First-principles data

When LiC [Immm] (-2.25% biaxial strain in the (100) plane) is calculated with DFT (PBE), the εs is 6.
When orthorhombic In₂O₂ClBr [Pmm2, orthorhombic] (+1.5% shear strain between [100] and [001]) is calculated with PBE+D3(BJ), the εs is 8.
We ran DFT (PBE) on trigonal InGa₂Al₃As₆ [P31m, trigonal] (remark: doubtful) and found that its εs is 14.
We ran DFT (PBEsol) on rutile TiO2 [P42/mnm] (-1% uniaxial strain along [001]) and found that its εs is 302. In the lab, unstrained TiO2 (rutile, P42/mnm) shows a static permittivity of 173 (single crystal, along the principal crystal axis).
When CuAgI2 [P-4m2] is calculated with DFT (PBEsol) (remark: doubtful), the εs is 8.
We ran DFT (PBE) on orthorhombic HfSiO₄ [Cmmm, orthorhombic] (-1.2% biaxial strain in the (100) plane) and found that its εs is 21. When unstrained HfSiO4 (amorphous) is measured, the static permittivity is 15.
We ran DFT (PBEsol) on c-Na₃PS₄ (+3% uniaxial strain along [111]) and found that its εs is 12.
We ran DFT (PBEsol) on tetragonal SrSnO₃ [I4/mcm, tetragonal] (on the lattice of SrTiO3) and found that its εs is 15. In the lab, unstrained SrSnO3 (perovskite, Pnma) shows a static permittivity of 18 (ceramic, 293 K, at 1 MHz).
We ran DFT (PBEsol) on tetragonal PbTiO₃ (+2.4% biaxial strain in the (100) plane) and found that its εs is 86. In the lab, unstrained PbTiO3 (P4mm) shows a static permittivity of 200 (ceramic, approximate).